Calculated properties

crystal	symmetry	case	theory	net spin within the atom's Voronoi cell [electrons]	p-projected spin magnetization within the atom's PAW sphere [electrons]	d-projected spin magnetization within the atom's PAW sphere [electrons]
4H-SiC	P63mc	Rh on Si's site, 4H polytype, charge 0, spin 1/2, on the hexagonal site of Si, about Cs symmetry, nucleus: Rh with 4 C at 1.98 to 2.06 Å, part of the defect and with the most spin	HSE06	0.421	0.045	0.321